Formula, System, Theory, Remark, Specific resistance [fΩ m²], Landauer conductance per area [×10¹⁵ S/m²]
the N-terminated rock-salt TaN(111) / bcc Mo(110) junction, "listed from the bottom up, matched at 5:6 surface cells, strained by up to 0.7%, each crystal's close-packed rows turned from the last one's by 19°", r2SCAN + Landauer transport, this method missed its lab check on sharp joins of pure metals; an idealized interface; a form of nearly equal energy has another resistance; a layer is distorted or partly rebuilt, 2.37, 0.3232